Simulation summary

r2SCAN+rVV10 run on clean (110) GaP, reaction AsH3(g) → AsH2* + H* (dissociative adsorption; AsH2 goes to the Ga atom and H to the P atom) at two bonded surface atoms (bare Ga and bare P), in-plane supercell area of 1.25 nm² finished: TS bond length of the new As-Ga bond = 2.48 Å, TS bond length of the new H-P bond = 1.74 Å, TS bond length of the scissile As-H bond = 1.82 Å, lower limit of the transition-state imaginary vibrational frequency = 899 cm-1
r2SCAN+rVV10 run on clean GaAs(001) beta2(2x4), reaction AsH3(g) → AsH2* + H* (dissociative adsorption; AsH2 goes to the Ga atom and H to the As atom) at a threefold atom at the trench's edge and the dimer atom that it bears (bare Ga and bare As), A = 2.55 nm² per surface cell finished: d(As–Ga) at the TS (bond formed) = 2.49 Å, d(H–As) at the TS (bond formed) = 1.86 Å, d(As–H) at the TS (bond cleaved) = 1.79 Å, lower limit of the transition-state imaginary frequency = 853 cm-1
r2SCAN+rVV10 run on clean Al0.5Ga0.5As (110) facet, reaction AsH3(g) → AsH2* + H* (dissociative adsorption; AsH2 goes to the Ga atom and H to the As atom) at two bonded surface atoms (bare Ga and bare As), A = 1.36 nm² per surface cell (remark: one random arrangement of the alloy) finished: d(As–Ga) at the TS (bond formed) = 2.47 Å, d(H–As) at the TS (bond formed) = 1.77 Å, d(As–H) at the TS (bond cleaved) = 1.87 Å, lower limit of the transition-state imaginary frequency = 826 cm-1